amorphous gallium zinc oxide with an atomic Ga:Zn ratio of 2:1, Ga atom (bonded to 5 O at 1.84 to 2.24 Å), defect-free quenched configuration #5
functional: LAK on r2SCAN geometries
remark: such values missed their lab check; a learned potential made the glass
C_Q(⁷¹Ga): 18.9 MHz

amorphous Ga2O3, Ga atom (bonded to 5 O; 3.19 Å from the defect) at an O vacancy (charge 0; the missing O was bonded to 3 Ga; nearest metals Ga at 1.4 Å, Ga at 1.5 Å, Ga at 2.8 Å, Ga at 3.2 Å and Ga at 3.3 Å)
functional: r²SCAN
remark: such values missed their lab check; a learned potential made the glass; the sign means little, as η is near 1
C_Q(⁷¹Ga): -14.1 MHz
EFG asymmetry parameter η: 0.93

amorphous indium gallium oxide with an atomic In:Ga ratio of 1:5, Ga atom (bonded to 4 O; to 5 O without the defect; 2.30 Å from the defect) at an O vacancy (charge 0; the missing O was bonded to 3 Ga; nearest metals Ga at 1.5 Å, Ga at 1.6 Å, Ga at 2.3 Å, In at 3.5 Å and Ga at 3.7 Å)
functional: LAK on r2SCAN geometries
remark: such values missed their lab check; a learned potential made the glass
C_Q(⁷¹Ga): 23.8 MHz